Calculated properties

According to PBEsol, Au5Sn in R32 (+3% biaxial strain in the (0001) plane) (remark: doubtful: the k-mesh, or the interpolation on it, may be too coarse) has a density of states N(E) averaged over approximately EF ± 0.2 eV of 0.338 states/eV per atom and a strain-induced change in total energy of 14.97 meV/atom.

According to r²SCAN+D3(BJ), 1T-SiTe2 in P-3m1 (-3% uniaxial strain along [11-20]) has an a-axis length of 3.800 Å, a unit-cell edge length c of 6.758 Å, a ρ_calc of 5.703 g/cc, a mean distance to the closest neighbouring atom of 2.689 Å, a distance from silicon to the closest atom in its first coordination shell of 2.689 Å and a distance from Si to its farthest first-shell neighbor of 2.727 Å. Experimentally, unstrained SiTe2 (phase not stated) has a density of 4.39 g/cm³.

At the HSE06 level, CuKF6 in R-3, no. 148 shows a ρ_calc of 3.036 g/cc, a mean distance to the closest neighbouring atom of 1.896 Å and a unit-cell edge length c of 7.146 Å.

At the r2SCAN level, AlFeRuMn in F-43m, no. 216 (remark: not the ground state; doubtful) shows a wavenumber of the lowest-lying optical phonon at the Brillouin zone centre (negative if imaginary) of 149.4 cm-1.